Simulation summary

Formula	Space group	measured	Theory	Calculated bandgap energy [eV]
niobium oxide (Nb2O5)	I4/mmm, #139	Nb2O5 (phase not stated): band gap 3.4 eV (approximate)	revPBE	1.11